DFT results

compound	functional	Cu spin moment [Bohr magnetons]	lab value
monoclinic CuO	PBE0	0.70	ordered moment 0.65 μB (for Cu)